triclinic K4H4TeS3 [P1]
functional: DFT-HSE06
hole mass (harmonic mean over directions): 1.988 m_e
energy of mixing from KHTe and KHS in the P1 structure: 9.901 meV/atom

triclinic Cu2InAlTeSe3 [P1]
functional: WC
remark: doubtful: the gap is so narrow that the bands may be inverted
hole mass (harmonic mean over directions): 0.132 m_e

rhombohedral BaHfF6 (barium hexafluorohafnate) [R-3m]
functional: HLE16
remark: doubtful
hole mass (harmonic mean over directions): 4.217 m_e

rhombohedral Mg3ZnS2Te2 [R3m]
functional: DFT-r2SCAN
hole mass (harmonic mean over directions): 0.372 m_e

monoclinic InGaP2O8 [C2]
functional: DFT (LDA)
remark: doubtful
hole mass (harmonic mean over directions): 3.472 m_e

Bi2CrAlO6 [R3]
functional: TM
hole mass (harmonic mean over directions): 2.080 m_e
largest spin moment on one atom: 2.736 μB

orthorhombic Be4MgSe4Te [Imm2]
functional: DFT (LDA)
hole mass (harmonic mean over directions): 0.476 m_e

monoclinic Ac4N2Te3 [C2/m]
functional: DFT-r2SCAN
hole mass (harmonic mean over directions): 1.244 m_e
shear modulus (Hill average): 20.64 GPa
Young's modulus (Hill average): 52.90 GPa
Poisson's ratio (Hill average): 0.281
longitudinal speed of sound in a polycrystal: 3.003 km/s